Computed values

* amorphous In-Zn oxide (In:Zn = 1:5), O atom (neighbours Zn at 2.00 Å (which has 5 O), Zn at 2.02 Å (5 O), Zn at 2.06 Å (4 O), Zn at 2.17 Å (5 O), In at 2.17 Å (6 O)), defect-free, quenched sample 3: DFT-r2SCAN (remark: not checked against measurements; a learned potential made the glass) initial-state ΔBE(O 1s) vs. the O mean in the defect-free film -0.68 eV
* amorphous indium-gallium oxide (1:2 In:Ga), O atom (bonded to 1 In and 3 Ga; 3.11 Å from the defect) at interstitial H (charge -1; as a hydroxyl; nearest metals Ga at 2.5 Å, Ga at 2.6 Å, In at 2.8 Å, In at 3.0 Å and In at 3.1 Å): DFT-r2SCAN (remark: not checked against measurements; a learned potential made the glass; metals trap two of the electrons, and in HSE06 such forms are almost never as stable as charge +1; includes a lasting rearrangement of the glass; without the cell's charged background, about 0.2 eV higher per unit of positive charge; with the core hole its sign may differ) initial-state ΔBE(O 1s) vs. the O mean in the defect-free film 0.04 eV, initial-state O 1s core-level binding energy shift relative to the same atom in the defect-free structure 0.10 eV
* a-In–Ga–Zn–O with cation ratio In:Ga:Zn = 2:3:1, O atom (bonded to 2 In and 2 Zn; 3.97 Å from the defect) at an O vacancy (charge 0; the missing O was bonded to 2 In, 1 Ga and 1 Zn; nearest metals In at 1.9 Å, Ga at 2.2 Å, Zn at 2.4 Å, In at 2.8 Å and Ga at 3.5 Å): DFT-r2SCAN (remark: not checked against measurements; a learned potential made the glass; with the core hole its sign may differ) initial-state ΔBE(O 1s) vs. the O mean in the defect-free film -0.38 eV, initial-state O 1s core-level binding energy shift relative to the same atom in the defect-free structure 0.03 eV
* amorphous InGaZnO4, O atom (bonded to 1 Ga and 2 Zn; 2.97 Å from the defect) at an O vacancy (charge +2; the missing O was bonded to 4 Zn; nearest metals Zn at 2.3 Å, Zn at 2.4 Å, Zn at 2.4 Å, Zn at 3.3 Å and Zn at 3.4 Å): DFT-r2SCAN (remark: not checked against measurements; a learned potential made the glass; without the cell's charged background, about 0.2 eV higher per unit of positive charge; with the core hole its sign may differ) initial-state ΔBE(O 1s) vs. the O mean in the defect-free film 0.10 eV, initial-state O 1s core-level binding energy shift relative to the same atom in the defect-free structure 0.51 eV
* amorphous gallium-zinc oxide (5:1 Ga:Zn), O atom (bonded to 2 Ga and 1 Zn; 2.41 Å from the defect) at an O vacancy (charge 0; the missing O was bonded to 2 Ga and 1 Zn; nearest metals Ga at 1.4 Å, Ga at 1.6 Å, Zn at 2.3 Å, Ga at 2.8 Å and Ga at 3.2 Å): DFT-r2SCAN (remark: not checked against measurements; a learned potential made the glass; with the core hole its sign may differ) initial-state ΔBE(O 1s) vs. the O mean in the defect-free film 0.11 eV, initial-state O 1s core-level binding energy shift relative to the same atom in the defect-free structure 0.39 eV
* amorphous In-Ga oxide (In:Ga = 1:5), O atom (bonded to 3 Ga; 2.04 Å from the defect) at an O vacancy with two H 4.0 and 5.8 Å away (charge +2; as one H on metal and a hydroxyl; the missing O was bonded to 3 Ga; the metals nearest to the vacant site are Ga at 2.1 Å, Ga at 2.2 Å, Ga at 2.6 Å, Ga at 2.8 Å and Ga at 3.0 Å): DFT-r2SCAN (remark: not checked against measurements; a learned potential made the glass; includes a lasting rearrangement of the glass; without the cell's charged background, about 0.2 eV higher per unit of positive charge; with the core hole its sign may differ) initial-state ΔBE(O 1s) vs. the O mean in the defect-free film 1.06 eV, initial-state O 1s core-level binding energy shift relative to the same atom in the defect-free structure 0.70 eV
* a-In–Ga–Zn–O with cation ratio In:Ga:Zn = 3:1:1, O atom (bonded to 2 In and 2 Zn; to 1 In and 2 Zn without the defect; 2.81 Å from the defect) at an O vacancy holding one H (charge +1; as H on metal; the missing O was bonded to 2 In and 2 Zn; nearest metals Zn at 1.5 Å, In at 2.2 Å, In at 2.3 Å, Zn at 2.3 Å and Zn at 3.4 Å): DFT-r2SCAN (remark: not checked against measurements; a learned potential made the glass; without the cell's charged background, about 0.2 eV higher per unit of positive charge; with the core hole its sign may differ) initial-state ΔBE(O 1s) vs. the O mean in the defect-free film 0.01 eV, initial-state O 1s core-level binding energy shift relative to the same atom in the defect-free structure 0.18 eV
* a-In–Ga–Zn–O with cation ratio In:Ga:Zn = 1:1:2, O atom (bonded to 1 Ga and 3 Zn; 3.78 Å from the defect) at interstitial H (charge -1; as a hydroxyl; nearest metals Zn at 2.5 Å, Zn at 2.5 Å, Zn at 2.7 Å, Ga at 2.8 Å and In at 3.1 Å): DFT-r2SCAN (remark: not checked against measurements; a learned potential made the glass; it may ionize in a larger cell; metals trap two of the electrons, and in HSE06 such forms are almost never as stable as charge +1; includes a lasting rearrangement of the glass; without the cell's charged background, about 0.2 eV higher per unit of positive charge; with the core hole its sign may differ) initial-state ΔBE(O 1s) vs. the O mean in the defect-free film 0.40 eV, initial-state O 1s core-level binding energy shift relative to the same atom in the defect-free structure -0.14 eV
* amorphous Ga2O3, O atom (bonded to 3 Ga; 3.17 Å from the defect) at an O vacancy holding two H (charge +2; as one H on metal and a hydroxyl; the missing O was bonded to 3 Ga; nearest metals Ga at 1.8 Å, Ga at 1.8 Å, Ga at 2.3 Å, Ga at 2.9 Å and Ga at 3.3 Å): DFT-r2SCAN (remark: not checked against measurements; a learned potential made the glass; without the cell's charged background, about 0.2 eV higher per unit of positive charge; with the core hole its sign may differ) initial-state ΔBE(O 1s) vs. the O mean in the defect-free film -0.19 eV, initial-state O 1s core-level binding energy shift relative to the same atom in the defect-free structure 0.29 eV
* a-In–Ga–Zn–O with cation ratio In:Ga:Zn = 3:2:1, O atom (neighbours Zn at 2.04 Å (which has 4 O), Zn at 2.05 Å (3 O), In at 2.06 Å (6 O), In at 2.13 Å (6 O); 3.56 Å from the defect) at an O vacancy holding one H (charge -1; as H on metal; the missing O was bonded to 1 In, 1 Ga and 1 Zn; nearest metals In at 1.9 Å, Ga at 2.0 Å, Zn at 2.4 Å, In at 2.5 Å and Ga at 3.0 Å): DFT-r2SCAN (remark: not checked against measurements; a learned potential made the glass; it may ionize in a larger cell; metals trap two of the electrons, and in HSE06 such forms are almost never as stable as charge +1; includes a lasting rearrangement of the glass; without the cell's charged background, about 0.2 eV higher per unit of positive charge; with the core hole its sign may differ) initial-state ΔBE(O 1s) vs. the O mean in the defect-free film -0.02 eV, initial-state O 1s core-level binding energy shift relative to the same atom in the defect-free structure 0.57 eV
* a-In–Ga–Zn–O with cation ratio In:Ga:Zn = 2:1:1, O atom (bonded to 1 In, 1 Ga and 1 Zn; 3.95 Å from the defect) at interstitial H (charge +1; as a hydroxyl; nearest metals Ga at 2.3 Å, In at 2.6 Å, In at 2.8 Å, Ga at 3.1 Å and In at 3.2 Å): DFT-r2SCAN (remark: not checked against measurements; a learned potential made the glass; includes a lasting rearrangement of the glass; without the cell's charged background, about 0.2 eV higher per unit of positive charge; with the core hole its sign may differ) initial-state ΔBE(O 1s) vs. the O mean in the defect-free film -0.24 eV, initial-state O 1s core-level binding energy shift relative to the same atom in the defect-free structure -0.15 eV
* amorphous indium-zinc oxide (1:2 In:Zn), O atom (bonded to 1 In and 3 Zn; 3.28 Å from the defect) at interstitial H (charge -1; as a hydroxyl; nearest metals Zn at 2.4 Å, Zn at 2.4 Å, Zn at 2.4 Å, Zn at 2.4 Å and In at 2.5 Å): DFT-r2SCAN (remark: not checked against measurements; a learned potential made the glass; it may ionize in a larger cell; metals trap two of the electrons, and in HSE06 such forms are almost never as stable as charge +1; without the cell's charged background, about 0.2 eV higher per unit of positive charge; with the core hole its sign may differ) initial-state ΔBE(O 1s) vs. the O mean in the defect-free film -0.06 eV, initial-state O 1s core-level binding energy shift relative to the same atom in the defect-free structure 0.01 eV
* amorphous In2O3, O atom (bonded to 3 In; 3.20 Å from the defect) at an O vacancy (charge +2; the missing O was bonded to 3 In; nearest metals In at 2.3 Å, In at 2.4 Å, In at 3.3 Å, In at 3.4 Å and In at 4.0 Å): DFT-r2SCAN (remark: not checked against measurements; a learned potential made the glass; includes a lasting rearrangement of the glass; without the cell's charged background, about 0.2 eV higher per unit of positive charge; with the core hole its sign may differ) initial-state ΔBE(O 1s) vs. the O mean in the defect-free film -0.06 eV, initial-state O 1s core-level binding energy shift relative to the same atom in the defect-free structure -0.28 eV
* a-In–Ga–Zn–O with cation ratio In:Ga:Zn = 1:3:2, O atom (bonded to 2 In and 1 Zn; 1.90 Å from the defect) at interstitial H (charge +1; as a hydroxyl; nearest metals Zn at 2.5 Å, Zn at 2.5 Å, In at 2.6 Å, In at 2.7 Å and In at 2.8 Å): DFT-r2SCAN (remark: not checked against measurements; a learned potential made the glass; without the cell's charged background, about 0.2 eV higher per unit of positive charge; with the core hole its sign may differ) initial-state ΔBE(O 1s) vs. the O mean in the defect-free film 0.16 eV, initial-state O 1s core-level binding energy shift relative to the same atom in the defect-free structure 0.39 eV
* amorphous indium-gallium oxide (1:1 In:Ga), O atom (neighbours Ga at 1.91 Å (which has 4 O), Ga at 1.97 Å (5 O), In at 2.11 Å (5 O)), defect-free, quenched sample 7: DFT-r2SCAN (remark: not checked against measurements; a learned potential made the glass) initial-state ΔBE(O 1s) vs. the O mean in the defect-free film -0.33 eV
* a-In–Ga–Zn–O with cation ratio In:Ga:Zn = 2:1:2, O atom (bonded to 1 In and 2 Ga; 3.81 Å from the defect) at interstitial H (charge +1; as a hydroxyl; nearest metals Ga at 2.5 Å, Ga at 2.5 Å, Zn at 2.6 Å, In at 2.7 Å and In at 2.7 Å): DFT-r2SCAN (remark: not checked against measurements; a learned potential made the glass; includes a lasting rearrangement of the glass; without the cell's charged background, about 0.2 eV higher per unit of positive charge; with the core hole its sign may differ) initial-state ΔBE(O 1s) vs. the O mean in the defect-free film 0.13 eV, initial-state O 1s core-level binding energy shift relative to the same atom in the defect-free structure -0.29 eV
* amorphous In-Ga-Zn oxide (In:Ga:Zn = 1:3:6), O atom (bonded to 2 In and 2 Zn; 3.19 Å from the defect) at an O vacancy with one H 2.4 Å away (charge -1; as H on metal; the missing O was bonded to 2 In, 1 Ga and 1 Zn; the metals nearest to the vacant site are In at 1.7 Å, Ga at 1.9 Å, Zn at 2.3 Å, In at 2.6 Å and Zn at 3.4 Å): DFT-r2SCAN (remark: not checked against measurements; a learned potential made the glass; it may ionize in a larger cell; metals trap two of the electrons, and in HSE06 such forms are almost never as stable as charge +1; without the cell's charged background, about 0.2 eV higher per unit of positive charge; with the core hole its sign may differ) initial-state ΔBE(O 1s) vs. the O mean in the defect-free film 0.30 eV, initial-state O 1s core-level binding energy shift relative to the same atom in the defect-free structure 0.00 eV
* amorphous Ga-Zn oxide (Ga:Zn = 1:5), O atom (bonded to 4 Zn; 3.10 Å from the defect) at an O vacancy holding two H (charge 0; as two H on metals; the missing O was bonded to 2 Ga and 1 Zn; nearest metals Ga at 1.8 Å, Zn at 2.0 Å, Ga at 2.8 Å, Zn at 3.2 Å and Zn at 3.3 Å): DFT-r2SCAN (remark: not checked against measurements; a learned potential made the glass; includes a lasting rearrangement of the glass; with the core hole its sign may differ) initial-state ΔBE(O 1s) vs. the O mean in the defect-free film 0.23 eV, initial-state O 1s core-level binding energy shift relative to the same atom in the defect-free structure -0.06 eV
* a-In–Ga–Zn–O with cation ratio In:Ga:Zn = 1:1:4, O atom (bonded to 1 In, 1 Ga and 1 Zn; 3.05 Å from the defect) at interstitial H (charge -1; as H on metal; nearest metals In at 1.8 Å, In at 2.1 Å, Zn at 2.2 Å, Zn at 2.4 Å and Zn at 3.2 Å): DFT-r2SCAN (remark: not checked against measurements; a learned potential made the glass; usually not the lowest form at this charge; without the cell's charged background, about 0.2 eV higher per unit of positive charge; with the core hole its sign may differ) initial-state ΔBE(O 1s) vs. the O mean in the defect-free film -0.28 eV, initial-state O 1s core-level binding energy shift relative to the same atom in the defect-free structure -0.03 eV
* amorphous indium-gallium oxide (3:1 In:Ga), O atom (bonded to 3 In; 2.54 Å from the defect) at an O vacancy with one H 2.3 Å away (charge -1; as H on metal; the missing O was bonded to 4 In; the metals nearest to the vacant site are Ga at 1.6 Å, In at 2.2 Å, In at 2.3 Å, In at 2.6 Å and In at 3.7 Å): DFT-r2SCAN (remark: not checked against measurements; a learned potential made the glass; it may ionize in a larger cell; metals trap two of the electrons, and in HSE06 such forms are almost never as stable as charge +1; without the cell's charged background, about 0.2 eV higher per unit of positive charge; with the core hole its sign may differ) initial-state ΔBE(O 1s) vs. the O mean in the defect-free film 0.00 eV, initial-state O 1s core-level binding energy shift relative to the same atom in the defect-free structure 0.30 eV
* amorphous indium-zinc oxide (5:1 In:Zn), O atom (bonded to 3 In and 1 Zn; 3.46 Å from the defect) at interstitial H (charge -1; as a hydroxyl; nearest metals Zn at 2.2 Å, In at 2.3 Å, In at 2.6 Å, In at 2.8 Å and In at 3.4 Å): DFT-r2SCAN (remark: not checked against measurements; a learned potential made the glass; it may ionize in a larger cell; metals trap two of the electrons, and in HSE06 such forms are almost never as stable as charge +1; without the cell's charged background, about 0.2 eV higher per unit of positive charge; with the core hole its sign may differ) initial-state ΔBE(O 1s) vs. the O mean in the defect-free film -0.07 eV, initial-state O 1s core-level binding energy shift relative to the same atom in the defect-free structure 0.08 eV
* amorphous gallium-zinc oxide (2:1 Ga:Zn), O atom (bonded to 2 Ga; to 3 Ga without the defect; 2.19 Å from the defect) at interstitial H (charge -1; as a hydroxyl; nearest metals Ga at 2.4 Å, Ga at 2.6 Å, Ga at 2.9 Å, Zn at 3.0 Å and Ga at 3.1 Å): DFT-r2SCAN (remark: not checked against measurements; a learned potential made the glass; metals trap two of the electrons; without the cell's charged background, about 0.2 eV higher per unit of positive charge; with the core hole its sign may differ) initial-state ΔBE(O 1s) vs. the O mean in the defect-free film -0.62 eV, initial-state O 1s core-level binding energy shift relative to the same atom in the defect-free structure -1.44 eV
* amorphous Ga-Zn oxide (Ga:Zn = 1:1), O atom (bonded to 3 Ga; 3.05 Å from the defect) at an O vacancy (charge 0; the missing O was bonded to 2 Ga and 1 Zn; nearest metals Ga at 1.6 Å, Zn at 1.7 Å, Ga at 2.8 Å, Zn at 3.0 Å and Ga at 3.2 Å): DFT-r2SCAN (remark: not checked against measurements; a learned potential made the glass; with the core hole its sign may differ) initial-state ΔBE(O 1s) vs. the O mean in the defect-free film 0.25 eV, initial-state O 1s core-level binding energy shift relative to the same atom in the defect-free structure -0.25 eV
* a-In–Ga–Zn–O with cation ratio In:Ga:Zn = 2:1:3, O atom (bonded to 1 In, 1 Ga and 1 Zn; 3.60 Å from the defect) at interstitial H (charge -1; as a hydroxyl; nearest metals Zn at 2.3 Å, Zn at 2.4 Å, Zn at 2.5 Å, Zn at 2.6 Å and In at 2.8 Å): DFT-r2SCAN (remark: not checked against measurements; a learned potential made the glass; metals trap two of the electrons, and in HSE06 such forms are almost never as stable as charge +1; includes a lasting rearrangement of the glass; without the cell's charged background, about 0.2 eV higher per unit of positive charge; with the core hole its sign may differ) initial-state ΔBE(O 1s) vs. the O mean in the defect-free film -0.01 eV, initial-state O 1s core-level binding energy shift relative to the same atom in the defect-free structure -0.06 eV